DFT results

When KMnO2 (Cmcm) is calculated with r²SCAN+U, the formation energy is -1.92 eV/atom.

When rhombohedral SnZn2Sr2N4 (R-3m) is calculated with DFT (r2SCAN), the volume is 13.9 Å³/atom.

We ran hybrid DFT (HSE06) on orthorhombic Bi2Sr2O7 (Imma) and found that its calculated least direct gap is 1.79 eV and its calculated band gap with spin-orbit coupling is 1.69 eV.

We ran r²SCAN+rVV10 on monoclinic SnPd3O5 (P2/m) and found that its volume is 12.3 Å³/atom.